rhombohedral Tl2ZrBr6 (R-3)
functional: optB88-vdW
formation enthalpy: -1.64 eV atom⁻¹

orthorhombic TiW5PtAl (Pmm2)
functional: r2SCAN+SOC
formation enthalpy: -0.12 eV atom⁻¹

tetragonal ScCr2Ga4 (I4/mmm)
functional: DFT (LDA)
remark: doubtful: it includes the strain energy of another functional's geometry
formation enthalpy: -0.30 eV atom⁻¹

tetragonal MgS (magnesium sulfide) (P42/mnm)
functional: DFT (r2SCAN)
formation enthalpy: -1.63 eV atom⁻¹
experimental value: MgS (Fm-3m): formation enthalpy = -346 kJ/mol, or -1.793 eV/atom (298.15 K)

monoclinic Sc8As3Se4 (C2/m)
functional: DFT (r2SCAN)
formation enthalpy: -1.63 eV atom⁻¹

NiCuAl2 (R3m)
functional: DFT (LDA)
remark: doubtful: it includes the strain energy of another functional's geometry
formation enthalpy: -0.09 eV atom⁻¹

cubic KReF6 (Fm-3m)
functional: DFT (PBEsol)
formation enthalpy: -2.39 eV atom⁻¹

hexagonal Zr6TiBi2 (P-62m)
functional: hybrid DFT (HSE06)
formation enthalpy: -0.32 eV atom⁻¹